PBE+D3(BJ) run on monoclinic ordered MgI1.25Br0.75 [#8] (remark: doubtful) finished: CBM effective mass = 0.34 m_e
DFT (r2SCAN) run on monoclinic Ti2N2O(010) slab [#9], thickness t = 10.2 Å finished: electron affinity (EA) = 4.57 eV
DFT (r2SCAN) run on tetragonal lithium manganese arsenide (LiMnAs) [#129], (100) surface plane, thickness t = 5.7 Å (remark: not the ground state) finished: magnetization M = 0.95 μ_B/atom
DFT (PBE) run on monoclinic scandium aluminum nitride (Sc5AlN6) [#12], (100) surface plane, thickness t = 14.1 Å finished: electron affinity (EA) = 2.96 eV
HSE06@PBE run on tetragonal ordered AgIn0.5Ga0.5Se2(100) slab [#82], thickness t = 9.0 Å finished: IP = 6.27 eV
hybrid DFT (HSE06) run on rhombohedral ordered Rb0.5K0.5Sn4P3O12 [#146] finished: calculated E_gap = 4.80 eV
PET-OMat-S (machine-learned potential) run on trigonal NbWS3Se [#156], phosphorus substituting for sulfur (site 2 of 3), 1/12 substitution (remark: doubtful: it includes the strain energy of another functional's geometry) finished: substitution energy E_sub = 1.35 eV
DFT (PBEsol) run on orthorhombic calcium indium arsenide (Ca3In2As4) [#58], (001) surface plane, thickness t = 8.7 Å finished: IP = 4.08 eV